ωB97X-D3(BJ) run on gaseous Ni(acac)⁺, triplet, cation of: (acetylacetonato)nickel finished: Hirshfeld charge q(Ni) = 0.82 e, Hirshfeld charge of the acetylacetonate ligand = 0.18 e, Hirshfeld N_α − N_β for the Ni atom = 1.70, Hirshfeld spin population on the acetylacetonato ligand = 0.30
ωB97X-D3(BJ) run on gaseous Ni(PF3)2⁻, doublet, anion of: bis(trifluorophosphine)nickel finished: Hirshfeld charge q(Ni) = -0.43 e, Hirshfeld charge on each trifluorophosphine ligand = -0.29 e, Hirshfeld N_α − N_β for the Ni atom = 0.61, Hirshfeld spin population on each trifluorophosphine ligand = 0.19
ωB97X-D3(BJ) run on gaseous Ni(OMe)⁻, triplet, anion of: methoxonickel (remark: a ground state's spin is unsure) finished: Hirshfeld charge q(Ni) = -0.48 e, methoxo ligand charge (Hirshfeld) = -0.52 e, Hirshfeld N_α − N_β for the Ni atom = 1.89, Hirshfeld spin population on the methoxy ligand = 0.11
ωB97X-D3(BJ) run on gaseous Ni(PF3)4, name: tetrakis(trifluorophosphine)nickel finished: Hirshfeld charge q(Ni) = -0.26 e, Hirshfeld charge on each trifluorophosphine ligand = 0.06 e
ωB97X-D3(BJ) run on gaseous Ni(dmap)2⁻, doublet, anion of: bis(1-dimethylamino-2-propoxo)nickel finished: Hirshfeld charge q(Ni) = 0.01 e, Hirshfeld charge on each 1-dimethylamino-2-propoxo ligand = -0.51 e, Hirshfeld N_α − N_β for the Ni atom = 0.91, Hirshfeld spin population on each 1-dimethylamino-2-propoxo ligand = 0.05
ωB97X-D3(BJ) run on gaseous Ni(PF3), name: (trifluorophosphine)nickel finished: Hirshfeld charge q(Ni) = 0.04 e, q_Hirshfeld(PF3) = -0.04 e
ωB97X-D3(BJ) run on gaseous Ni(C2Me2)(CO)2⁻, doublet, anion of: (2-butyne)dicarbonylnickel (remark: more diffuse functions might bind the anion more; the ion is at best metastable) finished: Hirshfeld charge q(Ni) = -0.13 e, Hirshfeld charge on the 2-butyne ligand = -0.28 e, Hirshfeld charge on each CO ligand = -0.29 e, Hirshfeld N_α − N_β for the Ni atom = 0.19, Hirshfeld spin population on the 2-butyne ligand = 0.09, Hirshfeld spin population ρ_s of each carbonyl = 0.36